Simulation summary

| Compound | Symmetry | Method | Remark | Bulk modulus [GPa] | experiment |
|---|---|---|---|---|---|
| SrYZn2Ga2 | P-3m1 | SevenNet-l3i5 (machine-learned potential) | - | 49 | - |
| InN (indium nitride) | F-43m | DFT (PBEsol) | - | 135 | InN (wurtzite, P63mc): bulk modulus = 125 GPa (X-ray diffraction) |
| ZnIn2SnN4 | I-4 | MACE-MPA-0 (machine-learned potential) | - | 131 | - |
| Na2TeF6 | P-31m | SevenNet-l3i5+D3(BJ) (machine-learned potential) | - | 43 | - |
| SrH2CaO2BrCl | Cm | MACE-MPA-0 (machine-learned potential) | - | 25 | - |
| Li2CaThTe4 | P2/m | HSE06 hybrid DFT | - | 31 | - |
| CoAl3 | Cmcm | PET-OMAD-S (machine-learned potential) | - | 129 | - |
| NaTiSe2 | I-4m2 | DFT (PBEsol) | - | 35 | - |
| Rb2NaInICl3 | Pm | DFT (PBEsol) | - | 14 | - |
| InGa3N3As | P3m1 | DFT (PBEsol) | - | 121 | - |
| Al3N2P | P3m1 | HSE06 hybrid DFT | - | 146 | - |
| LaPdSb | F-43m | r2SCAN meta-GGA | - | 83 | - |
| Al3P2Sb | Imm2 | DFT (PBEsol) | - | 73 | - |
| AgAl3As2Se2 | P-4m2 | SevenNet-l3i5 (machine-learned potential) | - | 56 | - |
| ordered PtTeSe0.5S0.5 | Pm | DFT (PBEsol) | doubtful: it relaxed to a cell whose proportions differ from the given one's by over 8% | 70 | - |
| BeCdSi2P4 | I-4 | DFT (PBEsol) | - | 89 | - |